monoclinic AgBS2 (space group P2_1, No. 4) | DFT-PBEsol | elastic Debye temperature: 279.0 K
orthorhombic Ti3Sn | rev-vdW-DF2 | density of states within about 0.2 eV of the Fermi level: 0.981 states/eV per atom
hexagonal Ba3Mg3In2Ge (space group P-62m, No. 189) | hybrid DFT (HSE06) | theoretical band gap: 0.00 eV
φ-AgIn2, point defect Ga_Ag, 1 in 8 | r²SCAN+rVV10 | substitution energy: 0.19 eV
orthorhombic BaMgS2 (100) surface (space group Pnma, No. 62), 3.6 Å film | hybrid DFT (HSE06) | electron affinity: 2.06 eV
rhombohedral SrUO4, point defect S_O (10-fold site), 3.57% S | DFT (r2SCAN) | lattice constant a: 4.019 Å | lattice constant c: 18.37 Å | mean distance from the doped site to its 10 nearest neighbours: 2.766 Å | change in volume per atom: 4.041 %
orthorhombic MgTi4N5 (space group Immm, No. 71), point defect V_N (q = 0) (site 2 of 3), 50-atom cell | DFT-PBEsol | density of states within about 0.4 eV of the Fermi level: 0.319 states/eV per atom
Cs2CdAsH (space group P21/m) | TASK (remark: doubtful) | hole mass (harmonic mean over directions): 2.973 m_e
alpha-rhombohedral B, point defect Sn_B (6-fold site), 1 in 48 | DFT (r2SCAN) | substitution energy: 7.87 eV
NiAs-type TiSe (space group P6_3/mmc, No. 194), point defect Y_Ti, 1 in 18 | DFT-PBEsol | substitution energy: -0.29 eV
tetragonal IrCo8 (001) surface (space group I4/mmm, No. 139), 3.5 Å film | hybrid DFT (HSE06) (remark: doubtful: the cells may be in different spin or electronic states, so their differences needn't come from the stated change) | work function: 4.27 eV
monoclinic Pb7S3Se4 (space group Cm, No. 8) | DFT (r2SCAN) | lattice constant a: 7.458 Å | lattice constant b: 4.306 Å | lattice constant c: 24.73 Å
monoclinic CaPd6Cu6 (space group C2/m, No. 12), point defect V_Cu (q = 0) (site 1 of 2), 26-atom cell, from the pure elements | DFT (r2SCAN) | formation energy: 1.28 eV
W3MoS2Se6 (space group Cm), neutral S-on-W antisite (next to 6 Se), 24-atom cell | DFT-PBEsol (remark: doubtful) | net spin moment of the cell: 0.128 μB | largest spin moment on one atom: 0.050 μB
Ta2AlC MAX phase (space group P6_3/mmc, No. 194), point defect Co_Al, 1 in 8 | DFT (LDA) | density of states within about 0.4 eV of the Fermi level: 0.420 states/eV per atom | spin polarisation near the Fermi level: -1.82 % | net spin moment of the cell: 0.404 μB | largest spin moment on one atom: 0.357 μB
monoclinic Ag3Sn4 (001) surface (space group C2/m, No. 12), 11.1 Å film | hybrid DFT (HSE06) | theoretical band gap: 0.00 eV
tetragonal MnCo4Al5 (space group P4/mmm, No. 123) | PBEsol+DMFT | largest lasting moment of a d shell in the paramagnet: 1.988 μB | largest instantaneous moment of a d shell: 2.588 μB
Ca3Cu4Si2 (space group C2/m), (010) surface, 4.0 Å film | hybrid DFT (HSE06) | density of states within about 0.2 eV of the Fermi level: 0.466 states/eV per atom
RbLiBr2 (space group Immm), (001) surface, 7.7 Å film | hybrid DFT (HSE06) | mean distance to the nearest neighbour: 2.769 Å | distance between the film's outermost nuclei: 5.842 Å | shortest distance between two atoms: 2.510 Å
Bi2Sb2TeSe5, 2D form | HSE06@PBE | electron affinity: 4.78 eV
cubic Sn6SiO8 (space group F-43m, No. 216) | hybrid DFT (HSE06) | formation energy: -1.54 eV/atom
tetragonal TaNb2CrN2 (space group P4/nmm, No. 129) | DFT-PBEsol | density of states within about 0.4 eV of the Fermi level: 0.542 states/eV per atom | shear modulus (Hill average): 124.1 GPa | Young's modulus (Hill average): 325.5 GPa | elastic constant C11: 451.8 GPa | elastic constant C12: 244.4 GPa | elastic constant C13: 188.6 GPa
orthorhombic Sr3As2 (010) surface (space group Immm, No. 71), 11.9 Å film | PET-OMAD-S (machine-learned potential) | surface energy: 0.37 J/m2
orthorhombic Y2BiSbO8 (010) surface (space group Cmmm, No. 65), 10.8 Å film | DFT (r2SCAN) | electron affinity: 6.44 eV
monoclinic SbSeS (space group Cm, No. 8) | r²SCAN+D3(BJ) | mean electron effective mass: 0.30 m_e
hexagonal Ti10Ga3As3 (space group P-62m, No. 189) | rMS-RPBEl | density of states within about 0.4 eV of the Fermi level: 0.705 states/eV per atom
Ba2GaSi3 (space group Fmmm), neutral Ga interstitial, 24-atom cell, from the pure elements | DFT-PBEsol | formation energy: 3.42 eV
orthorhombic BaSr3Pd (110) surface (space group Cmc2_1, No. 36), 22.2 Å film | vdW-DF3-opt2 | work function: 2.55 eV
orthorhombic Sc4CP2 (100) surface (space group Pbam, No. 55), 12.9 Å film | hybrid DFT (HSE06) | density of states within about 0.2 eV of the Fermi level: 0.533 states/eV per atom
Sn2GeS2Se4, Bi substituting for Sn in a sheet, 16.7% Bi | DFT (r2SCAN) (remark: doubtful: a missing or small moment may come from starting with too little spin, or none) | theoretical gap between filled and empty levels: 0.000 eV
tetragonal MnCo5Ga4 (space group P4/mmm, No. 123) | MACE-MPA-0 (machine-learned potential) | volume: 12.0 Å³/atom
orthorhombic SnPtO4 (space group Cmmm, No. 65) | MACE-MPA-0 (machine-learned potential) | lowest optical phonon at the zone centre (negative if imaginary): 46.89 cm⁻¹